compound  space group  method  remark  energy of formation [eV/atom]
Mn2Fe4CoPd5  No. 25  DFT-HSE06  not the ground state; doubtful: it includes the strain energy of another functional's geometry  -0.32
Ti3Cu2  No. 139  PET-MAD-S 1.6 (machine-learned potential)  -  -0.09